Calculated properties

TiN(111), with a full layer of O in the places of the next N, and H on one O in three versus methylated amorphous SiO2 (a model of SiOCH), with 2.8 Si-CH3 and 1.4 OH per nm², initial uptake of tricarbonyl(trimethylenemethane)ruthenium after the inhibitor bis(dimethylamino)dimethylsilane (100 Pa; a full layer wherever it stays), precursor at 10 Pa; transition-state theory on rev-vdW-DF2//r2SCAN+rVV10 (no better than guessing on published processes) (remark: this method missed its lab check on sticking probabilities; first steps on ideal surfaces, not a film's selectivity; one patch of a glass that a learned potential made; the limits are for a further step that takes 1 s or no time; the slab may have a lower form; this approach missed its lab check on selectivity; uptake on SiOCH may be too high; uptake on oxidised TiN is rough); lower bound of log10 of the oxidized-TiN-to-SiOCH uptake-rate ratio at 150 °C: 5.3; lower bound of log10 of the oxidized-TiN-to-SiOCH uptake-rate ratio at 350 °C: 2.2; upper estimate of the log10 relative uptake rate, surface-oxidized TiN versus SiOCH, at 150 °C: 6.4; upper estimate of the log10 relative uptake rate, surface-oxidized TiN versus SiOCH, at 350 °C: 4.4